compound & space group & system & functional & result \\
\hline
BaTiSe$_3$ & P4mm & - & SOGGA & average DOS within approximately ±0.2 eV of the Fermi level 0.320 states/eV per atom \\
MgZr2Ge & P4/mmm & - & GGA-PBEsol & average DOS within approximately ±0.2 eV of the Fermi level 0.808 states/eV per atom; mean Fermi speed 3.855 10⁵ m/s; Voigt–Reuss–Hill shear modulus 46.43 GPa; VRH-averaged elastic modulus E 120.5 GPa; elastic modulus C$_{11}$ 135.9 GPa; elastic modulus C$_{12}$ 83.19 GPa \\
Ba$_2$CuAu & R3m & at the lattice parameters of Ba$_2$CuZn & HSE & average DOS within approximately ±0.2 eV of the Fermi level 0.591 states/eV per atom; mean Fermi speed 4.005 10⁵ m/s \\
CaMgAu$_2$Al & I$\bar{4}$m2 & - & WC & average DOS within approximately ±0.2 eV of the Fermi level 0.490 states/eV per atom \\